Simulation summary

HSE06+D4 run on Al2InGa3As6 (P31m) (remark: doubtful: it includes the strain energy of another functional's geometry) finished: alloy formation enthalpy from the P3m1 parent compounds InGaAs₂ and AlGaAs₂ = -5.594 meV/atom
PBE+D3(BJ) run on AlIn2Ga3As6 (P31m) finished: alloy formation enthalpy from the P3m1 parent compounds InGaAs₂ and AlGaAs₂ = -4.906 meV/atom
DFT-r2SCAN run on Al₃InGa₄As₈ (P3m1, trigonal) (remark: doubtful: it includes the strain energy of another functional's geometry) finished: alloy formation enthalpy from the P3m1 parent compounds InGaAs₂ and AlGaAs₂ = -0.228 meV/atom